Calculated properties

AlN (aluminum nitride), B–Y complex (B(Al)–Y(Al)), charge -1, spin 1/2, about Cs symmetry, nucleus: Al with 4 N at 1.85 to 1.90 Å, 4.6 Å from the atom with the most spin by HSE06 (remark: rough, as it's sensitive to the k-mesh; the isotropic part lacks core polarization) -> ²⁷Al principal hyperfine constant A_ii (smallest in magnitude) 11.1 MHz, principal ²⁷Al hyperfine coupling of second-largest magnitude 11.6 MHz, principal ²⁷Al hyperfine coupling of largest magnitude 13.9 MHz
alpha-aluminum oxide in R-3c, Tc-for-Al substitution (Tc(Al)), charge 0, spin 1, about C1 symmetry, nucleus: Al with 6 O at 1.85 to 1.98 Å, 3.51 Å from the atom with the most spin by HSE06 (remark: the isotropic part lacks core polarization) -> ²⁷Al principal hyperfine constant A_ii (smallest in magnitude) 4.75 MHz, principal ²⁷Al hyperfine coupling of second-largest magnitude 4.86 MHz, principal ²⁷Al hyperfine coupling of largest magnitude 7.07 MHz